DFT results

| formula | system | functional | remark | log10 of the net turnover frequency in s⁻¹ at 150 °C, neglecting competing reactions | log10 of the net turnover frequency in s⁻¹ at 250 °C, neglecting competing reactions | log10 of the net turnover frequency in s⁻¹ at 350 °C, neglecting competing reactions |
|---|---|---|---|---|---|---|
| amorphous SiO2 with 4.1 OH per nm² | reaction O-H* + AlMe3 → O-AlMe2* + CH4 (AlMe3 = trimethylaluminium) at a full inhibitor layer of bis(dimethylamino)dimethylsilane (bound by SiMe2(NMe2)2 + H* → SiC4H12N* + C2H7N; 2.1 per nm²), less one molecule per cell,, 1.45 nm² cell, gas at 10 Pa | transition-state theory on optB88-vdW//r2SCAN+rVV10 | not checked against measurements; one patch of a glass that a learned potential made; the reference layer relaxed to a lower form; the slab has a lower form; with estimated vibrations | 4.3 | 4.0 | 3.4 |